Computed values

Cu at the Σ5 (310)[001] symmetric tilt grain boundary in fcc Al, 0.99 solute atoms per nm² by DFT (r2SCAN) (remark: this method missed its lab check) → segregation energy at the most favorable segregation site, referenced to the lowest-energy bulk Al site (negative means segregation is favorable) -0.45 eV